LDA on r2SCAN geometries run on BAs (space group F-43m, No. 216), (111) ISF, under 2% compressive biaxial strain in the plane (remark: not checked against measurements) finished: fault energy = -15.7 mJ/m²
DFT-r2SCAN run on low-density non-crystalline InGaZnO4 (mass density 5.24 g/cm³), In atom (bonded to 5 O at 2.09 to 2.25 Å), defect-free, quenched sample 2 (remark: such values missed their lab check, which had only other elements; a learned potential made the glass) finished: quadrupole coupling C_Q of ¹¹⁵In = 242 MHz, field-gradient asymmetry η = 0.33
rev-vdW-DF2 run on hydroxylated bixbyite-type In2O3(111) (3.4 bridging OH nm⁻²), band of the O-H stretch of OH bonded to two In (3 modes per cell), 1.8 nm² cell (remark: such values missed their lab check in r2SCAN+rVV10) finished: harmonic wavenumber (intensity-weighted mean) = 3668 cm-1
DFT-HSE06 run on Si substituting for S in free-standing monolayer 1T-HfS2 (remark: such sites, shapes and spins missed their lab check) finished: Bader charge of the Si atom (charge 0) = -0.33 e, net spin moment (charge -1) = 1 μB, distance from the Si atom to its nearest neighbour, Hf (charge -1) = 2.58 Å, Bader charge of the Si atom (charge -1) = -0.93 e, net spin moment (charge -2) = 0.0 μB, distance from the Si atom to its nearest neighbour, Hf (charge -2) = 2.55 Å
DFT-r2SCAN run on NiSi2 (space group Fm-3m), Ir on Ni's site (remark: not checked against measurements) finished: isotropic principal value of the elastic dipole (positive if it expands the crystal) = 6.0 eV
r2SCAN+rVV10//rev-vdW-DF2 run on NH2* + O* → NH* + OH* step on the (111) surface of Cu (remark: the same calculation in rev-vdW-DF2 missed its lab check) finished: activation barrier from the separately adsorbed reactants = 0.75 eV
r2SCAN+rVV10 run on Ir(111), with a quarter layer of O in fcc hollows (2×2), band of the symmetric Ir-O stretch of O bonded to three Ir (4 modes per cell), 1.0 nm² cell (remark: such values missed their lab check in r2SCAN+rVV10) finished: harmonic wavenumber of the band's lowest mode = 518 cm-1, harmonic wavenumber of the band's highest mode = 538 cm-1
ωB97M-V/C-PCM//B3LYP-D4 with no outer waters run on formation of [Si(C9H6NO)(OH)3] and H2O from [Si(OH)4] and C9H7NO in aqueous solution, ligand, in any protonation state: 8-hydroxyquinolinate (remark: not checked against measurements, and ωB97M-V/SMD's mean absolute error on binding constants is 8.1 log units) finished: log10 of the equilibrium constant at 25 °C = -3.6
r2SCAN+rVV10 run on monoclinic HfO2, space group P21/c, with Si substituted on 3.12% of the cation sublattice, stress-free, one quasi-random Hf31SiO64 cell (remark: not checked against measurements) finished: Hill bulk modulus = 191 GPa, Hill shear modulus = 96 GPa
scalar-relativistic MP2 run on scandium–titanium neutral-atom pair in isolation, lowest electronic state found, relative to the separate atoms (remark: not checked against measurements; far from CCSD(T), as second order isn't enough) finished: interaction energy (1.3 Å apart) = 16.17 eV, interaction energy (1.4 Å apart) = 9.023 eV, interaction energy (1.5 Å apart) = 4.578 eV, interaction energy (1.6 Å apart) = 1.780 eV, interaction energy (1.8 Å apart) = -1.204 eV
r2SCAN with semicore states run on amorphous ternary oxide containing indium and zinc in a mole ratio of 1 to 1, O atom (bonded to 1 In and 3 Zn at 1.96 to 2.17 Å), defect-free, quenched sample 2 (remark: such values missed their lab check; a learned potential made the glass; the sign means little, as η is near 1) finished: quadrupole coupling C_Q of ¹⁷O = 2.14 MHz
r2SCAN+rVV10//rev-vdW-DF2 run on the reaction MoF6* → MoF5* + F* on Mo(110) precovered with 10.7 Si per nm², 1.12 nm² cell (remark: the same calculation in rev-vdW-DF2 missed its lab check on clean surfaces' barriers; the surface itself rearranges; only an estimate, as no saddle converged; the clean surface's value is doubtful; further bonds break past the saddle) finished: energy of the transition state less that on the clean surface, both relative to the gas = 0.16 eV